First-principles data

Formula	Symmetry	Theory	11 component of the elastic stiffness tensor in Voigt notation [GPa]	12 component of the elastic stiffness tensor in Voigt notation [GPa]	13 component of the elastic stiffness tensor in Voigt notation [GPa]	33 component of the elastic stiffness tensor in Voigt notation [GPa]	44 component of the elastic stiffness tensor in Voigt notation [GPa]	66 component of the elastic stiffness tensor in Voigt notation [GPa]
BaSeS2	P-42_1m	r²SCAN+rVV10 and r²SCAN	73.7	37.0	22.0	67.8	29.4	39.4